Computed values

* Ge2 O8 Si1 Zr1 (P2/m): GGA-PBEsol formation energy referenced to the P2/m phases of ZrGe<sub>3</sub>O<sub>8</sub> and ZrSi<sub>3</sub>O<sub>8</sub> 8.293 meV/atom